Simulation summary

When a Si dangling bond with three Si back-bonds in the near-interface region of Si(001) covered by HfSiO₄ (0.7 Å into the silicon from its upper (001) interface with HfSiO₄ (interface 1)) is calculated with TASK (remark: one site in one model; shallow levels aren't counted), the stable charge state q for EF = EV (Si) is 0.00 e and the charge state of lowest formation energy at the Si conduction band minimum is -1 e.
When a regular Si-Si bond with added H near the interface of SiO2 on Si(001) (z = 0.2 Å into amorphous SiO₂, with z = 0 at interface 2) is calculated with r²SCAN (remark: one site in one model; shallow levels aren't counted; the passivant doesn't stay bonded at the defect; the defect moves or rebonds away from this site), the stable charge state q for EF = EV (Si) is 1 e and the charge state of lowest formation energy at the Si conduction band minimum is -1 e.
We ran HSE on N vacancy close to the Si(001)/Si₄O₅N₂ interface (distance to interface 2 = 0.1 Å, in a-Si₄O₅N₂, Si coordination number 3) (remark: one site in one model; shallow levels aren't counted; the defect moves or rebonds away from this site; includes a wider rearrangement of the stack) and found that its stable charge state q for EF = EV (Si) is 1 e and its charge state of lowest formation energy at the Si conduction band minimum is -1 e.